Compound  Space group  Case  Theory  Remark  Result
polar o-phase (Pca21) HfO₂ (111) film with 8 layers of metal ions and vacuum on both sides  -  polar axis c, with 4 × (O replaced by 2 F) on each face per 45 Å² cell  r2SCAN+rVV10  not checked against measurements  ratio of mid-film to bulk polar displacement along the bulk polar direction 77 %; mid-film cation–anion polar displacement (in-plane magnitude) 0.225 Å; cation off-centring towards the positive face, measured relative to the anions at the film centre 0.066 Å
dissociative electron capture by GaCl₂(NH₂) in the gas phase giving GaCl₂ + NH₂⁻  -  -  CCSD(T)//ωB97X-D3(BJ)  not checked against measurements  thermodynamic threshold (T = 0 K) 3.06 eV
gaseous CFCOH  -  10 Pa in 100 Pa of N2  unimolecular rate theory on CCSD(T)//PBE0-D3(BJ)  the same calculation in ωB97M-V missed its lab check on main-group rates; faster routes may be missing  decadic logarithm of the maximum total rate coefficient for single-step unimolecular decomposition in s⁻¹ at 100 °C -24.3; decadic logarithm of the maximum total rate coefficient for single-step unimolecular decomposition in s⁻¹ at 200 °C -16.5; decadic logarithm of the maximum total rate coefficient for single-step unimolecular decomposition in s⁻¹ at 300 °C -11.5; decadic logarithm of the maximum total rate coefficient for single-step unimolecular decomposition in s⁻¹ at 400 °C -8.0; temperature for an upper-limit total one-step unimolecular decomposition rate of 0.01 s⁻¹ 705 °C
(110) surface of CsCl-type NiAl covered by a thin melt-quenched tantalum film  -  layer of 26 atoms per nm², mean of 2 samples, 93 Å² surface cell  r2SCAN  not checked against measurements; a learned potential made the layer; so thin a layer can crystallize, which makes the result depend on the cell  k∥-conserving fraction of electron reflection 0.67; electron band-switching probability on reflection 0.08
bare Co(0001)  -  S atom (in C4H4S; bonded to C, and to 2 Co of the surface) of reacted thiophene (rearranged), coverage 1.19 per nm²  r2SCAN ΔSCF on r2SCAN+rVV10 geometries  its lab check passed, but had no case like this; other products may be lower  Fermi-referenced S 2p3/2 XPS binding energy calibrated to a single measured peak 162.21 eV
amorphous Ga-Zn mixed oxide with a molar Ga-to-Zn ratio of 5:1  -  60 Ga atoms, defect-free, quenched sample 1  r2SCAN  such values missed their lab check; a learned potential made the glass  absolute gallium-71 quadrupolar coupling C_Q averaged over all gallium atoms 15.9 MHz; mean absolute ⁷¹Ga quadrupolar coupling constant C_Q over the 29 sites coordinated by 4 O atoms 15.7 MHz; mean absolute ⁷¹Ga quadrupolar coupling constant C_Q over the 31 sites coordinated by 5 O atoms 16.0 MHz
polar o-phase (Pca21) ZrO₂ (100) film with 5 layers of metal ions and vacuum on both sides  -  polar axis c, bare  r2SCAN+rVV10  the same calculation in HSE06 missed its lab check; it may have no barrier to the lower form; only metastable; the k-mesh can miss a band edge  ionisation energy from the bulk band edge (mean of both faces) 7.76 eV
gas-phase ion-pair formation e⁻ + nPrCOOH → CH3CH2CHC(O)OH⁺ (rearranged) + H⁻ + e⁻  -  parent molecule: butyric acid  r2SCAN-D4//ωB97X-D3(BJ)  not checked against measurements  thermodynamic threshold (T = 0 K) 9.76 eV
cesium interstitial in amorphous Si₃N₄  -  charge +1, mean over cells' lowest sites  r2SCAN  this method missed its lab check; a learned potential made the glass; the guest binds to a flaw of the glass in some cells  shortest interatomic distance from Cs 2.68 Å
the gas-phase ion-pair formation e⁻ + SeOCl2 → SeOCl⁺ + Cl⁻ + e⁻  -  -  PBE0-D3(BJ)//ωB97X-D3(BJ)  not checked against measurements  thermodynamic threshold (T = 0 K) 8.33 eV
ScAl₃  Pm3̄m  neutral Sc monovacancy, removed Sc referred to the pure element  r2SCAN  not checked against measurements  E_form 2.48 eV
(111)-oriented TiN with O on every N site of the next growth layer and H attached to one of every three such O atoms  -  S atom (in CH3O3S, which has no bond to the surface; bonded to 3 O and C; accepting an H bond from O) of reacted MeSO3H (split into CH3O3S (with no bond to the surface) and H (on O)), coverage 1.08 per nm²  r2SCAN+rVV10  an idealized termination; other products may be lower  shortest S-O bond distance 1.46 Å; longest S-O bond distance 1.50 Å; sulfur–carbon bond length 1.76 Å; H-bond distance as acceptor, measured to the H on the donor O 2.22 Å; vertical distance above the highest heavy atom of the adsorbate-free surface 2.8 Å
the gas-phase ion-pair formation e⁻ + SeCl(NHMe) → SeCl⁻ + NHMe⁺ (rearranged) + e⁻  -  -  CCSD(T)//ωB97X-D3(BJ)  not checked against measurements  thermodynamic threshold (T = 0 K) 6.04 eV
GaN  P6₃mc  As_N at the (0001) I1 stacking fault, charge 0  HSE06 on r2SCAN geometries  not checked against measurements  segregation energy at the site closest to the fault plane (negative = bound) -0.074 eV
B1 MgO  -  Mg-site Li, in its lowest form at each charge  HSE06  the supercell may bias an open shell's anisotropy; not checked against measurements  lowest principal value of the force dipole tensor at defect charge q = +1, Fermi level at the top of the valence band (positive when it dilates the crystal) -0.2 eV; second-largest principal value of the elastic dipole tensor Pij at q = +1 with the Fermi level at the valence band edge (positive sign for expansion) -0.2 eV; P1 in the +1 charge state for EF = Ev (elastic dipole principal values ordered P1 ≥ P2 ≥ P3, positive for dilatation of the crystal) 5.5 eV
single O₂ molecule in an interstitial position in amorphous InGaZnO₄ cooled from the melt at 3 K/ps  -  mean over sites beside voids  HSE06 (relaxed in HSE06)  a learned potential made the glass; not checked against measurements, and a related check on crystals missed  Ec − ε(0/-2) 0.57 eV; Ec − ε(0/-1) 0.68 eV; Ec − ε(-1/-2) 0.46 eV
Pd  Fm3̄m  vacancy-trapped hydrogen  r2SCAN+rVV10 on rescaled r2SCAN geometries  not checked against measurements; run without spin, though r2SCAN would give the crystal moments  log10 of the vacancy concentration per host atom required to trap 50% of the H at 100 °C -2.3; log10 of the vacancy concentration per host atom required to trap 50% of the H at 400 °C -1.1; log10 of the vacancy concentration per host atom required to trap 50% of the H at 800 °C -0.5
TaN  Fm3̄m  in tension along [111], other stresses relaxed  PBEsol  in r2SCAN the structure is unstable, or nearly so, even before it's strained  true tensile stress at 45% strain 101.7 GPa; true tensile stress at 47.5% strain 103.6 GPa; true tensile stress at 50% strain 104.5 GPa; true tensile stress at 52.5% strain 104.7 GPa; true tensile stress at 55% strain 104.2 GPa; true tensile stress at 57.5% strain 103.0 GPa
Si-doped m-Hf₀.₅Zr₀.₅O₂ (space group P21/c), 6.25 cat.% Si, with uncompensated O vacancies at 3.12% of O sites  -  stress-free, one quasi-random Hf15Zr15Si2O62 cell  r2SCAN+rVV10  not checked against measurements  isotropic aggregate bulk modulus, (KV + KR)/2 194 GPa; Hill-averaged shear modulus 89 GPa
the gas-phase dissociation InEtCl → InCl + C2H5  -  -  B2GP-PLYP-D3(BJ)//ωB97X-D3(BJ)  not checked against measurements  bond dissociation energy (BDE) at 0 K 0.38 eV
thermal ALD of RhSi on Si-terminated MnP-type RhSi(011) (axes b < a < c) from Rh(CH2CHCH2)(CO)2, then Si3H8  -  doses: 10 Pa for 2 s then 100 Pa for 10 s, with 5 s purges  a mean-field microkinetic model on optB88-vdW//rev-vdW-DF2 (worse than guessing on published processes)  this model missed its lab check; growth from the precursor alone may be false; the model has no sink for the precursor's carbon, so any that stays limits growth; unlimited, CVD-like growth from an endless supply of gas, with solid C favoured; the amount may depend on the film's assumed reach  net Rh deposition per ALD cycle at 400 °C 18 atoms/nm²; net Si deposition per ALD cycle at 400 °C 24 atoms/nm²
amorphous Al2O3 with 7.2 OH per nm²  -  Mo(CO)6 adsorbed on a full inhibitor layer of hexafluoroacetylacetone (enol) (bound by Hhfac + OH* → C5HO2F6* + H2O; 2.7 per nm²), less one molecule per cell,, 1.11 nm² cell  r2SCAN+rVV10  one patch of a glass that a learned potential made; the slab has a lower form  closest O···Al contact, O of the molecule to Al of the surface 2.49 Å; precursor Mo height above the top non-hydrogen atom of the undisturbed layer -0.4 Å; q_Bader of the adsorbed molecule 0.01 e
transition state of the gas-phase reaction HfCp2Cl2 + Si(NH2)4 → Hf(NHSi(NH2)3)CpCl2 + CpH  -  singlet path; second reactant: a molecular model of an amino group; surface modeled: silicon nitride  ωB97X-D3(BJ)  another of the model's groups binds in the highest saddle, which may lie too low  r(H–C) for the bond being formed 1.37 Å; forming-bond H-C Mayer BO 0.54
CH₃N(C)CH₂CNC* on Ni(111)  -  -  optB88-vdW//rev-vdW-DF2  the same calculation in rev-vdW-DF2 missed its lab check  reaction energy to form it from the gases CH₄, NH₃ and H₂ 6.75 eV